First-principles data

SiCl4 adsorbate on a clean GaN(10-10) substrate, coverage 1.01 per nm², reacted: split into SiCl3 (on Ga and N) and Cl (on Ga), 1 Si-Cl bond opened by r2SCAN+rVV10 (remark: not checked against measurements; other products may be lower) → energy of reactive adsorption from the gas phase, negative for exothermic adsorption -3.01 eV
butanal adsorbed on Co(0001), with a full layer of H in fcc hollows, coverage 1.19 per nm², reacted: C4H9O (with H from the surface, on Co) by r2SCAN+rVV10 (remark: not checked against measurements; other products may be lower) → energy of reactive adsorption from the gas phase, negative for exothermic adsorption -1.23 eV
Al(NMe2)3 adsorbed on α-cristobalite SiO2(101) with 4.9 single silanols per nm², coverage 0.61 per nm², reacted: AlC6H19N3 (with H from the surface, on O) by ωB97M-V//r2SCAN+rVV10 (remark: the same calculation in r2SCAN+rVV10 missed its lab check; counts from the monomer, though the vapour can be largely dimers; other products may be lower) → energy of reactive adsorption from the gas phase, negative for exothermic adsorption -3.16 eV
H2S on an otherwise clean Ni(111) surface, coverage 1.20 per nm², reacted: split into S (on Ni) and 2 × H (on Ni), 2 S-H bonds opened by r2SCAN+rVV10 (remark: this method missed its lab check; other products may be lower) → energy of reactive adsorption from the gas phase, negative for exothermic adsorption -3.16 eV
H2Se on the bare (010) surface of orthorhombic NiSi (Pnma, b the shortest lattice parameter), coverage 0.89 per nm², reacted: split into Se (on Ni and Si) and 2 × H (on Si), 2 Se-H bonds opened by RPBE (remark: not checked against measurements; the thin slab distorts; the surface is metastable, as it has a lower form; other products may be lower) → energy of reactive adsorption from the gas phase, negative for exothermic adsorption -2.29 eV
Ta(NMe2)5 adsorbed on bare Si(100), with buckled dimers (p(2×2)), coverage 0.85 per nm², reacted: split into TaC6H18N3 (on Si) and 2 × C2H6N (on Si), 2 Ta-N bonds opened by HSE06-D3//r2SCAN+rVV10 (remark: the same calculation in r2SCAN+rVV10 missed its lab check; other products may be lower) → energy of reactive adsorption from the gas phase, negative for exothermic adsorption -4.10 eV
EtCOOH adsorbed on bare θ-TaN(0001), ending in Ta, coverage 1.12 per nm², reacted: split into C3H5 (on Ta), O (on Ta) and OH (on Ta), 2 C-O bonds opened by r2SCAN+rVV10 (remark: this method missed its lab check; the surface is metastable, as it has a lower form; other products may be lower) → energy of reactive adsorption from the gas phase, negative for exothermic adsorption -8.36 eV
Cl2 on clean β-Ga2O3(010), coverage 0.73 per nm², reacted: split into Cl (on O) and Cl (on Ga), 1 Cl-Cl bond opened by RPBE-D3//r2SCAN+rVV10 (remark: not checked against measurements; the surface is metastable, as it has a lower form; other products may be lower) → energy of reactive adsorption from the gas phase, negative for exothermic adsorption -1.42 eV
DEZn adsorbed on clean Ir(111), coverage 0.98 per nm², reacted: split into ZnC2H5 (on Ir) and C2H5 (on Ir), 1 Zn-C bond opened by vdW-DF2 (remark: the same calculation in r2SCAN+rVV10 missed its lab check) → energy of reactive adsorption from the gas phase, negative for exothermic adsorption -1.88 eV
SiH(NMe2)3 adsorbed on hydroxylated anatase TiO2(001), with 4.7 terminal OH per nm², coverage 0.78 per nm², reacted: its Si on 1 O, rearranged, and in the adsorbate 1 Si-H bond opened and 1 N-H bond formed, and in the surface 1 O-H bond opened and 1 O-H bond formed by r2SCAN+rVV10 (remark: not checked against measurements; electrons probably enter the slab's conduction band, so it's sensitive to the cell and method; the real surface's reconstruction is left out; other products may be lower) → energy of reactive adsorption from the gas phase, negative for exothermic adsorption -1.45 eV
O2 adsorbed on Si0.5Ge0.5(100), with OH on each dimer's Si and H on its Ge, on alternate sides of the row, coverage 0.82 per nm², reacted: 2 of its O on 1 Si, inserted into a surface bond, and in the surface 1 Si-Si bond opened by r2SCAN+rVV10 (remark: not checked against measurements; one random arrangement of the alloy; other products may be lower) → energy of reactive adsorption from the gas phase, negative for exothermic adsorption -2.44 eV
SiMeCl3 adsorbed on bare Ru(0001), coverage 0.99 per nm², reacted: split into SiCH3Cl2 (on Ru) and Cl (on Ru), 1 Si-Cl bond opened by r2SCAN+rVV10 (remark: this method missed its lab check; other products may be lower) → energy of reactive adsorption from the gas phase, negative for exothermic adsorption -3.14 eV
NH adsorbed on bare Ge(100), with buckled dimers (p(2×2)), coverage 0.78 per nm², reacted: its N on 2 Ge, inserted into a surface bond, and in the surface 1 Ge-Ge bond opened by ωB97M-V//r2SCAN+rVV10 (remark: the same calculation in r2SCAN+rVV10 missed its lab check; other products may be lower) → energy of reactive adsorption from the gas phase, negative for exothermic adsorption -4.00 eV
MoF6 on clean α-Al2O3(0001), coverage 0.73 per nm², reacted: split into MoF4 (on Al and O) and 2 × F (on Al), 2 Mo-F bonds opened by ωB97M-V//r2SCAN+rVV10 (remark: not checked against measurements; other products may be lower) → energy of reactive adsorption from the gas phase, negative for exothermic adsorption -3.94 eV
Hf(NMe2)4 adsorbed on amorphous HfO2 with 6.7 OH per nm², coverage 0.84 per nm², reacted: HfC8H25N4 (with H from the surface, on Hf and O) by ωB97M-V//r2SCAN+rVV10 (remark: not checked against measurements; one small patch, and a learned potential made the glass; other products may be lower) → energy of reactive adsorption from the gas phase, negative for exothermic adsorption -3.25 eV
F2 adsorbed on the fluorinated wurtzite ZnO(10-10) surface with a surface F density of 11.9 nm⁻², coverage 0.75 per nm², reacted: split into 2 × F (on Zn), 1 F-F bond opened by r2SCAN+rVV10 (remark: not checked against measurements; the surface is metastable, as it has a lower form; other products may be lower) → energy of reactive adsorption from the gas phase, negative for exothermic adsorption -3.61 eV
SbCl3 on an otherwise clean Cu(111) surface, coverage 1.14 per nm², reacted: split into Sb (on Cu) and 3 × Cl (on Cu), 3 Sb-Cl bonds opened by r2SCAN+rVV10 (remark: this method missed its lab check; other products may be lower) → energy of reactive adsorption from the gas phase, negative for exothermic adsorption -4.02 eV
ClF3 on hydroxylated monoclinic ZrO2(-111) with 4.5 bridging OH per nm², coverage 0.75 per nm², reacted: split into FCl (on O) and 2 × F (on Zr), 2 Cl-F bonds opened by HSE06-D3//r2SCAN+rVV10 (remark: not checked against measurements; other products may be lower) → energy of reactive adsorption from the gas phase, negative for exothermic adsorption -2.96 eV
SiH4 adsorbed on bare AlN(10-10), coverage 1.08 per nm², reacted: split into SiH3 (on N) and H (on Al), 1 Si-H bond opened by r2SCAN+rVV10 (remark: not checked against measurements; other products may be lower) → energy of reactive adsorption from the gas phase, negative for exothermic adsorption -2.58 eV
H2O on bare TiN(111) (Ti termination), coverage 1.08 per nm², reacted: split into OH (on Ti) and H (on Ti), 1 O-H bond opened by rev-vdW-DF2 (remark: the same calculation in r2SCAN+rVV10 missed its lab check; other products may be lower) → energy of reactive adsorption from the gas phase, negative for exothermic adsorption -4.02 eV
SiH(NMe2)3 adsorbed on bare NiAl(110), coverage 1.08 per nm², reacted: split into SiC6H18N3 (on Al and Ni) and H (on Ni), 1 Si-H bond opened by r2SCAN+rVV10 (remark: this method missed its lab check; other products may be lower) → energy of reactive adsorption from the gas phase, negative for exothermic adsorption -2.20 eV
trisilylamine adsorbed on bare MgO(100), coverage 0.71 per nm², reacted: 2 of its Si on 1 O, its N on 1 Mg, 3 of its H on 1 Mg, rearranged, and in the adsorbate 1 Si-H bond opened and 1 Si-H bond formed by rev-vdW-DF2//r2SCAN+rVV10 (remark: not checked against measurements; other products may be lower) → energy of reactive adsorption from the gas phase, negative for exothermic adsorption -1.01 eV
CF2 adsorbed on the hydroxylated bixbyite Y2O3 (111) surface (3.1 bridging OH nm⁻²), coverage 0.52 per nm², reacted: split into CO (with O from the surface, on Y) and 2 × F (on Y), 2 C-F bonds opened by HSE06-D3//r2SCAN+rVV10 (remark: not checked against measurements; other products may be lower) → energy of reactive adsorption from the gas phase, negative for exothermic adsorption -5.17 eV
octafluorocyclobutane adsorbed on bare C54-TiSi2(001), coverage 0.64 per nm², reacted: split into F (on Ti), C4F5 (on Ti) and 2 × F (on Si and Ti), 3 C-F bonds opened by rev-vdW-DF2 (remark: not checked against measurements; the thin slab distorts; the surface is metastable, as it has a lower form; other products may be lower) → energy of reactive adsorption from the gas phase, negative for exothermic adsorption -6.28 eV